Task: estimate the PET-MAD result for LaCoGe (1 0 0) (P4/nmm).
Answer: transition-state energy for NH3 dissociation (MLIP energies and geometries) -0.37 eV, MLIP molecular adsorption energy of NH3 (MLIP-relaxed structures) -0.89 eV and machine-learned force field (MLFF) energy of side-by-side NH3 dissociation products at MLFF-optimized geometries -1.21 eV